Calculated properties

- monoclinic MnNb2Te4 (space group C2/m), ferromagnetic alignment: WC net magnetic moment 0.58 μB/atom
- tetragonal CoCuPt4W2 (space group P4/mmm): TM net magnetic moment 0.36 μB/atom
- rhombohedral GdNiO2 (space group R-3m): HSE06 net magnetic moment 1.50 μB/atom
- trigonal SeTeV (space group P-3m1), constrained to the SnTeSe lattice: HSE06 net magnetic moment 0.46 μB/atom